With r²SCAN, we obtain for the (11$\bar{2}$0) face of MgCN$_2$ (R$\bar{3}$m) (t$_{film}$ = 9.8 Å) an ionization energy of 5.64 eV.
Calculations on the (10$\bar{1}$0) face of tin bromide SnBr$_2$ (P6$_3$/m) (t$_{film}$ = 14.3 Å) with r²SCAN yield an ionization energy of 6.38 eV.
Calculations on a sheet of MoSeTe (Imm2) (1 layer) with HISS yield an ionization energy of 5.51 eV.
Calculations on the (1 1 0) face of antifluorite Mg$_2$Ge (Fm$\bar{3}$m) (t$_{film}$ = 9.0 Å) with rSCAN yield an ionization energy of 4.01 eV.
With HISS, we obtain for a (100) thin film of rubidium gold copper telluride Rb$_2$AuCuTe$_2$ (~8 Å thick, indexed on the ordered crystal's axes, outermost Rb replaced by Tl) an ionization energy of 5.43 eV.
With rVV10, we obtain for a 2D sheet of SbSeCl (P2$_1$/m) (1-layer-thick film) an ionization energy of 6.16 eV.
Calculations on the (11$\bar{2}$0) face of Al$_3$Ga$_2$PAs$_4$ (R3m) (t$_{film}$ = 4.0 Å) with HSE06 yield an ionization energy of 6.03 eV.
Calculations on the (0 0 1) face of SrHN (Cmcm) (t$_{film}$ = 8.1 Å) with mBEEF yield an ionization energy of 2.88 eV.
Calculations on a 2D sheet of Pd$_2$GeO$_6$ (C2/m) (1-layer-thick film) with r²SCAN+D3(BJ) yield an ionization energy of 8.30 eV.
With PBEsol, we obtain for the (1 0 1) face of Cs$_2$TeCl$_4$I$_2$ (I4/mmm) (t$_{film}$ = 6.3 Å) an ionization energy of 5.84 eV.
With PBEsol, we obtain for the (100) surface of Rb2TiCl4Br2 (I4/mmm) (10.7 Å film) an ionization energy of 6.67 eV.
With HSE06, we obtain for the (11$\bar{2}$0) face of magnesium mercury zinc telluride MgHg$_3$ZnTe$_5$ (R3m) (t$_{film}$ = 9.1 Å) an ionization energy of 5.57 eV.